Computed values

- TiNi2Zn in Fm-3m, no. 225, gap: HSE06, wavelength: 438, period: 120, width: 36, height: 180: Meep, on r2SCAN wire-grid extinction ratio (ER) at λ = 438 nm 43.0 dB, pass-axis transmittance of the wire grid at 438 nm 62 %